When a regular Ga atom (as a self-trapping site) near the interface of amorphous Al2O3 on amorphous InGa3Zn2O8 (site in the amorphous InGa3Zn2O8 film, 1.1 Å off interface 1, CN = 4 (O)) is calculated with r²SCAN (remark: one site in one model; shallow levels aren't counted), the charge state stable throughout the band gap of amorphous InGa3Zn2O8 is 0.00 e.